HSE predicts that Li substituting for Pd (next to 3 In and 9 Pd) in Pd2CuIn (space group P3m1) (25% Li) has a density of states N(E) averaged over approximately EF ± 0.4 eV of 0.310 states/eV per atom.

HSE gives tetragonal Fe2RhPd (space group No. 123) (remark: doubtful: the cells may be in different spin or electronic states, so their differences needn't come from the stated change) a density of states N(E) averaged over approximately EF ± 0.4 eV of 0.424 states/eV per atom.